Computed values

According to learned potential, on a structure that it relaxed and DFT didn't, a (10-10) slab of Pr₂NiAs₂ [P6₃/mmc] has an adsorption energy of C by a learned potential, which relaxed the structure of 2.50 eV, an adsorption energy of CH3 by a learned potential, which relaxed the structure of -0.39 eV and an adsorption energy of C less that of CH3 by a learned potential, which relaxed the structure of 2.88 eV.
According to PET-MAD, on a structure that it relaxed and DFT didn't, a (11-20) slab of ThCu₂Sn [P6₃/mmc] has an adsorption energy of C by a learned potential, which relaxed the structure of 1.77 eV.
At the learned potential, on a structure that it relaxed and DFT didn't level, a (001) slab of VCr₂C₂ [Cmcm] shows an adsorption energy of C by a learned potential, which relaxed the structure of 1.46 eV, an adsorption energy of O by a learned potential, which relaxed the structure of -1.82 eV and an adsorption energy of C less that of O by a learned potential, which relaxed the structure of 3.27 eV.
According to learned potential, on a structure that it relaxed and DFT didn't, a (111) slab of half-Heusler MgNiSb has an adsorption energy of C by a learned potential, which relaxed the structure of 3.60 eV, an adsorption energy of CH3 by a learned potential, which relaxed the structure of 0.42 eV and an adsorption energy of C less that of CH3 by a learned potential, which relaxed the structure of 3.18 eV.
At the learned potential, on a structure that it relaxed and DFT didn't level, a (110) slab of SmPd₄In₃ [Im-3m] shows an adsorption energy of C by a learned potential, which relaxed the structure of 3.57 eV, an adsorption energy of CH3 by a learned potential, which relaxed the structure of 0.82 eV and an adsorption energy of C less that of CH3 by a learned potential, which relaxed the structure of 2.75 eV.
According to PET-MAD, on a structure that it relaxed and DFT didn't, a (110) slab of B2 RhGa [Pm-3m] has an adsorption energy of C by a learned potential, which relaxed the structure of 3.48 eV, an adsorption energy of CH3 by a learned potential, which relaxed the structure of 0.66 eV and an adsorption energy of C less that of CH3 by a learned potential, which relaxed the structure of 2.82 eV.
According to PET-MAD, on a structure that it relaxed and DFT didn't, a (001) slab of Pt₆Pb₂P [I4/mmm] has an adsorption energy of C by a learned potential, which relaxed the structure of 3.53 eV, an adsorption energy of CH3 by a learned potential, which relaxed the structure of 0.68 eV and an adsorption energy of C less that of CH3 by a learned potential, which relaxed the structure of 2.85 eV.
According to PET-MAD, on a structure that it relaxed and DFT didn't, a (001) slab of Pd₇InPo₂ [I4/mmm] has an adsorption energy of C by a learned potential, which relaxed the structure of 4.12 eV, an adsorption energy of CO by a learned potential, which relaxed the structure of -0.99 eV and an adsorption energy of C less that of CO by a learned potential, which relaxed the structure of 5.11 eV.
According to learned potential, on a structure that it relaxed and DFT didn't, a (100) slab of PdAuZnGa [P4/nmm] has an adsorption energy of C by a learned potential, which relaxed the structure of 3.73 eV, an adsorption energy of CH3 by a learned potential, which relaxed the structure of 0.78 eV and an adsorption energy of C less that of CH3 by a learned potential, which relaxed the structure of 2.95 eV.
At the PET-MAD, on a structure that it relaxed and DFT didn't level, a (001) slab of Nd₂RhGe₆ [Amm2] shows an adsorption energy of C by a learned potential, which relaxed the structure of 2.39 eV.
According to learned potential, on a structure that it relaxed and DFT didn't, a (131) slab of LaRhGe₂ [Cmcm] has an adsorption energy of C by a learned potential, which relaxed the structure of 2.64 eV, an adsorption energy of CH3 by a learned potential, which relaxed the structure of 0.51 eV and an adsorption energy of C less that of CH3 by a learned potential, which relaxed the structure of 2.13 eV.
At the PET-MAD, on a structure that it relaxed and DFT didn't level, a (010) slab of Rh₄Ga₅ [C2/m] shows an adsorption energy of C by a learned potential, which relaxed the structure of 3.24 eV, an adsorption energy of CH3 by a learned potential, which relaxed the structure of 0.57 eV and an adsorption energy of C less that of CH3 by a learned potential, which relaxed the structure of 2.67 eV.